Q: What does DFT-LDA give for polar Pca2₁ HfO2 containing Sc on 6.25% of cation sites together with compensating O-site vacancies on 1.56% of O sites (film orientation (111), biaxial strain 0%, one Hf30Sc2O63 SQS, switching path: uniform, via Pbcm, oxygen through the cation planes) (remark: not checked against measurements)?
A: The ferroelectric switching energy barrier is 167.5 meV per formula unit, the energy of the switched state referenced to the as-built state, dopants staying on the same sites is 1.7 meV per formula unit and the Ps along c (ΔP/2) is 67.0 μC/cm2.

Q: What does r²SCAN+rVV10 give for the etch step (*O)3SiF + HF(g) + H2O(g) → (*O)2SiF2 + *OH + H2O(g) (HF breaking the Si-O back bond, with H2O as the proton's relay; once the site has reacted with 1 HF) on bare α-quartz SiO2(0001), closed by siloxane bridges (1.44 nm² cell) (remark: one edge is a state of the slab's back)?
A: The slab HOMO energy vs. vacuum before the reaction step is -8.63 eV, the E_LUMO (slab, before reaction, vs. vacuum) is -2.39 eV, the highest occupied eigenvalue of the reacted slab, referenced to the vacuum level, with no gas-phase products present is -8.54 eV and the slab LUMO energy vs. vacuum after reaction, with any gas-phase product removed is -2.36 eV.

Task: estimate the DFT (PBEsol) result for migration of the potassium interstitial in quartz-type germanium dioxide (path: the lowest for long-range travel along one line, charge +1) (remark: not checked against measurements).
Answer: lowest principal value of the elastic dipole difference, saddle point minus orientation-averaged ground state (positive = expansive) -5.6 eV, middle eigenvalue of ΔP = P_saddle − ⟨P_ground state⟩, with ⟨ ⟩ the average over orientations (positive for lattice expansion) 1.0 eV and largest eigenvalue of ΔPij = Pij(saddle) − ⟨Pij(ground state)⟩ averaged over orientations (positive for lattice expansion) 5.6 eV

Task: estimate the ωB97M-V/SMD//B3LYP-D4 result for the first TS of Si-N bond scission by the OH⁻ ion in aqueous solution (Si(OH)3-NHSiH3 cluster model of silicon nitride) (1 further explicit water, etchant at 1 mol/L, associative path; at this point: Si-O forms and H transfer).
Answer: Wiberg index of the scissile Si–N bond to the leaving group 0.74, IAO charge on the central Si atom 1.85 e, leaving N atom charge (IAO) -1.20 e and Wiberg bond index of the forming Si–O bond 0.20

Task: estimate the PBEsol ΔSCF on r²SCAN+rVV10 geometries result for an N atom (in C4H12N2Sb; bonded to 2 C and Sb, and to Hf of the surface; one of 2 alike) of the adsorbed product of the step O-H* + Sb(NMe2)3 → O-Sb(NMe2)2* + HNMe2 on hydroxylated monoclinic HfO2(-111), with 2.3 terminal OH and 2.3 bridging OH per nm² (coverage 0.76 per nm²) (remark: its lab check passed, but had no case like this; the product may have lower forms; less sure, as electrons probably drifted into a level that the hole pulls down).
Answer: N 1s BE (vs. E_vac of the adsorbate-free surface, one-point calibration to experiment) 404.00 eV

Q: What does rev-vdW-DF2 give for the reaction Ir(cod)(Cp)* → Ir(Cp)* + cod* on Ir(211) precovered with 5.5 H per nm² (1.82 nm² cell, cod: 1,5-cyclooctadiene) (remark: the barrier may be far too high, as the path may not begin at the reactant's lowest pose; DFT didn't follow the whole path)?
A: The d(Ir–C) at the transition state for the bond being cleaved is 3.22 Å, the rigid-slab imaginary frequency at the first-order saddle point, given as a positive number is 61 cm^-1, the net charge on the adsorbate at the saddle point (Bader partitioning) is 0.49 e and the zero-point energy correction to the forward activation energy is -0.03 eV.

Task: estimate the HSE06 hybrid DFT result for an O atom (bonded to 3 Al at 1.78 to 1.80 Å; 2.3 Å from the defect's centre; 2.8 Å into the amorphous Al2O3 from the interface) at an O vacancy (charge +1; spin moment 1 μB; 2.6 Å into the amorphous Al2O3 from the interface) in a stack of a-Al2O3-coated a-SiO2 (remark: one small model of the interface).
Answer: IAO atomic charge of oxygen in the electronic ground state -0.89 e

Q: What does RPA@PBEsol//r²SCAN+rVV10 give for the reaction H(surface) + HF(g) → F(surface) + H2(g) on Ge(100)-(2×1), with one H on each dimer atom, after replacing 0.8 H per nm² by F (1.28 nm² cell) (remark: r2SCAN+rVV10 missed its lab check on metals)?
A: The mean energy change of the reaction on going from zero to this coverage is -0.35 eV.

Task: estimate the HSE06 hybrid DFT result for a near-interface Ga vacancy, HfO2 on (0001) GaN (4.2 Å into the GaN from interface 2, the N face, (000-1), of GaN against HfO2, at a site bonded to 4 N, Fermi level at the VBM of GaN, against α-Ga) (remark: one site in one model; the defect moves or rebonds away from this site; a hybrid's energy for a metal is a doubtful reference; not checked against measurements).
Answer: defect formation energy in charge state +2 5.34 eV and defect formation energy in charge state +1 6.82 eV

Q: What does r²SCAN-D4//ωB97X-D3(BJ) give for an intermediate in the gas-phase ligand-exchange reaction Pt(CH2CHCH2)2 + BH3 → PtH(CH2CHCH2) + BH2CH2CHCH2 (total spin 0, having both the existing and the new bonds) (remark: not checked against measurements)?
A: The relative enthalpy at 298 K (vs. separated reactants) is -117.5 kJ mol⁻¹.

Task: estimate the rev-vdW-DF2 result for Te on S's site beside a vacancy of S across the layer in free-standing monolayer 2H-MoS2 (remark: not checked against measurements).
Answer: E_bind (energy released on pairing) for neutral pair from neutral constituents -0.16 eV

Q: What does G0W0@ωB97X-D3(BJ)//ωB97X-D3(BJ) give for gaseous Ru(O2CH)2 (name: bis(formato)ruthenium) (remark: not checked against measurements)?
A: The BE of occupied level 1 (levels counted from the highest, degeneracies grouped) is 8.9 eV, the BE of occupied level 2 (levels counted from the highest, degeneracies grouped) is 9.1 eV, the BE of occupied level 3 (levels counted from the highest, degeneracies grouped) is 9.7 eV, the BE of occupied level 4 (levels counted from the highest, degeneracies grouped) is 9.8 eV, the BE of occupied level 5 (levels counted from the highest, degeneracies grouped) is 10.2 eV and the BE of occupied level 6 (levels counted from the highest, degeneracies grouped) is 11.6 eV.

Task: estimate the r2SCAN meta-GGA result for a free-standing 1.31 nm thick (110) film of Ru2Al3 [#139] (6-layer slab at 300 K, current in the [1-1-1] direction) (remark: not checked against measurements).
Answer: ballistic conductance per unit width 6.53 G₀/nm, conductance per unit cross-section in the ballistic limit 0.388 ×10¹⁵ S/m², ratio of ballistic conductance per cross-sectional area to that of the bulk 1.19 and (σ/τ)/(σ/τ)_bulk at equal constant τ 0.824

Task: estimate the DFT-LDA result for a 6-layer stack of BN in Ab Bc Ca Bc Ca Ab stacking (sites lettered from the bottom, anions in capitals) (remark: not checked against measurements).
Answer: change in average atomic-site electrostatic potential from layer 1 to layer 2 (numbered from the bottom up) 163.3 mV, change in average atomic-site electrostatic potential from layer 2 to layer 3 (numbered from the bottom up) 141.6 mV, change in average atomic-site electrostatic potential from layer 3 to layer 4 (numbered from the bottom up) -136.7 mV, change in average atomic-site electrostatic potential from layer 4 to layer 5 (numbered from the bottom up) 142.5 mV and change in average atomic-site electrostatic potential from layer 5 to layer 6 (numbered from the bottom up) 131.3 mV

Task: estimate the rev-vdW-DF2 result for the transition state for diffusion of N into the Al-terminated γ-TiAl(110) surface (indices of the four-atom cell, 1.5 N atoms/nm², between its most stable site on the surface and that up to 2.15 Å deep).
Answer: N z-coordinate relative to the top atoms of the clean slab (positive towards vacuum) -1.40 Å, shortest N–Ti distance 1.84 Å, shortest N–Al distance 1.90 Å and Bader net atomic charge Q(N) -1.97 e

Task: estimate the r²SCAN+rVV10//rev-vdW-DF2 result for the bond scission of adsorbed SiH2 that gives SiH* and H* on platinum (111) (remark: the same calculation in rev-vdW-DF2 missed its lab check; the saddle is mainly another motion than the bond's breaking; the top lies below the separated reactants or products).
Answer: barrier height from the adsorbed reactant to the transition state -0.01 eV